Computed values

When GeIrF6 (space group P-3) is calculated with DFT (r2SCAN), the E_f is -1.91 eV atom⁻¹.